Simulation summary

## baddeleyite-type HfO2, copper replacing hafnium, charge -2, spin 1/2, about C1 symmetry, nucleus: Hf with 7 O at 1.99 to 2.27 Å, 3.73 Å from the atom with the most spin
DFT-HSE06 results
remark: hardly checked against measurements for such a metal; the isotropic part lacks core polarization
isotropic hyperfine coupling constant of ¹⁷⁷Hf: 5.91 MHz
b(¹⁷⁷Hf) in A∥ = a + 2b: 0.59 MHz